When a Cd dopant on an In site (CdIn) in InAl3N4 (No. 156) (sublattice concentration 1/4) is calculated with DFT-PBE, the computed widest gap near the Fermi level is 1.284 eV and the computed gap between filled and empty levels is 0.000 eV.
We ran optB88-vdW on 4H-ZnS (P63mc) and found that its computed widest gap near the Fermi level is 2.213 eV and its computed gap between filled and empty levels is 2.213 eV. Experimentally, it has a band gap of 3.85 eV (4H).
We ran DFT-PBE on a B dopant on a Si site (BSi) in Ge5Si (No. 44) (doped with 20% boron) and found that its computed widest gap near the Fermi level is 0.219 eV and its computed gap between filled and empty levels is 0.000 eV.
We ran DFT-HSE06 on a Sb dopant on a Te site (SbTe) (site 1 of 3) in WMoSTe3 (No. 156) (doped with 8.33% antimony) and found that its computed widest gap near the Fermi level is 0.695 eV and its computed gap between filled and empty levels is 0.000 eV.
We ran DFT-PBEsol on MgZnSi2N4 (No. 4) and found that its computed widest gap near the Fermi level is 3.448 eV and its computed gap between filled and empty levels is 3.448 eV.
We ran revPBE on a neutral Cs vacancy (VCs) in cesium hexafluorohafnate (Cs2HfF6) (No. 147) (27 atoms/cell) and found that its computed widest gap near the Fermi level is 7.816 eV and its computed gap between filled and empty levels is 0.000 eV.
We ran PBE0@PBE on a neutral Al vacancy (4-fold site) in theta-Al2O3 (C2/m) (30-atom cell) and found that its computed widest gap near the Fermi level is 4.090 eV, its computed gap between filled and empty levels is 1.984 eV, its net spin moment of the cell is 3 μB and its largest spin moment on one atom is 0.468 μB. When undoped Al2O3 (θ, C2/m) is measured, the band gap is 7.4 eV.
When W3MoS5Se3 (No. 156) is calculated with AM05, the computed widest gap near the Fermi level is 0.553 eV and the computed gap between filled and empty levels is 0.553 eV.
We ran WC on a Cl dopant on a S site (ClS) in MgPbSSe (No. 8) (25% Cl doping, -1.6% biaxial strain in the (11-20) plane) and found that its computed widest gap near the Fermi level is 0.500 eV and its computed gap between filled and empty levels is 0.000 eV.
We ran DFT-PBE on a neutral Al vacancy (VAl) in wurtzite aluminum nitride (No. 186) (36-atom supercell at -1.5% (0001) epitaxial strain) and found that its computed widest gap near the Fermi level is 3.220 eV and its computed gap between filled and empty levels is 0.406 eV. Experimentally, undoped AlN (adamantine, P63mc) has a band gap of 6.2 eV (300 K).
When Fe substituting for W in WS2 (P63/mmc) (1 in 8) is calculated with PBE0, the computed widest gap near the Fermi level is 0.975 eV, the computed gap between filled and empty levels is 0.975 eV, the net spin moment of the cell is 2 μB and the largest spin moment on one atom is 2.913 μB. As measured, undoped WS2 (2H, P63/mmc) has a band gap of 1.35 eV (single crystal, 300 K, indirect, optical absorption).
We ran DFT-r2SCAN on wurtzite CdS (P63mc) and found that its computed widest gap near the Fermi level is 1.701 eV and its computed gap between filled and empty levels is 1.701 eV. In experiments on it, the band gap is 2.42 eV (hexagonal).
When InGaP2 (No. 156) is calculated with AM05, the computed widest gap near the Fermi level is 0.774 eV and the computed gap between filled and empty levels is 0.774 eV. In the lab, InGaP2 (phase not stated) shows a band gap of 1.83 eV (p-type).
When GeSi9 (Cm) is calculated with DFT-PBEsol, the computed widest gap near the Fermi level is 0.564 eV and the computed gap between filled and empty levels is 0.564 eV.
We ran r2SCAN+D3(BJ) on a B dopant on a Si site (BSi) in silica (SiO2) (No. 140) (sublattice concentration 1/8) and found that its computed widest gap near the Fermi level is 5.450 eV and its computed gap between filled and empty levels is 0.345 eV. Measurements on undoped SiO2 (phase not stated) find a band gap of 9.0 eV (indirect).
We ran HSE06@PBE on a neutral Ge-on-Si antisite (site 1 of 2) in GeSiO4 (Pmmm) (36-atom cell) and found that its computed widest gap near the Fermi level is 4.873 eV and its computed gap between filled and empty levels is 4.873 eV.
We ran HSE06@PBE on a neutral Al antisite on the In site (AlIn) (site 2 of 3) in In3GaAl2N6 (No. 156) (36 atoms/cell) and found that its computed widest gap near the Fermi level is 1.754 eV and its computed gap between filled and empty levels is 1.754 eV.
We ran PBE0@PBE on a Pb dopant on an Au site (PbAu) in Na5AuO2S (No. 123) (sublattice concentration 1/4) (remark: doubtful) and found that its computed widest gap near the Fermi level is 1.744 eV.
We ran HSE06@PBE on beta-magnesium pyrophosphate and found that its computed widest gap near the Fermi level is 7.460 eV and its computed gap between filled and empty levels is 7.460 eV.
We ran DFT-HSE06 on YScAlN3 (P3m1) and found that its computed widest gap near the Fermi level is 1.377 eV and its computed gap between filled and empty levels is 1.377 eV.
When 4H-germanium is calculated with HSEsol, the computed widest gap near the Fermi level is 0.589 eV and the computed gap between filled and empty levels is 0.589 eV.
When Th2CeO6 (Immm) is calculated with DFT-HSE06, the computed widest gap near the Fermi level is 3.578 eV and the computed gap between filled and empty levels is 3.578 eV.
We ran PBEsol+D3(BJ) on the neutral F interstitial (F_{i}) in antimony selenoiodide (SbSeI) (No. 62) (24 atoms/cell) and found that its computed widest gap near the Fermi level is 0.691 eV and its computed gap between filled and empty levels is 0.000 eV. As measured, undoped SbSeI (Pnma) has a band gap of 1.66 eV (indirect).
We ran r2SCAN+D3(BJ)-ATM on a Te dopant on an I site (TeI) in matlockite-type BaFI (sublattice concentration 1/8) and found that its computed widest gap near the Fermi level is 3.087 eV and its computed gap between filled and empty levels is 0.595 eV.